{"formula": "MgFe2AsN", "sg": "Cmcm", "xc": "r2SCAN", "mass per unit volume [g/cm³]": 5.65, "cohesive energy E_c [eV per atom]": 4.04, "N(E_F) [per eV per atom]": 0.082}
{"formula": "CoMnI4", "sg": "P2221", "case": "transition: Néel", "xc": "r2SCAN linear response", "θ_CW (linear response) [K]": -194, "spin-wave bandwidth (linear response) [meV]": 36, "magnon velocity v_m calculated by the linear-response method [km/s]": 11.7}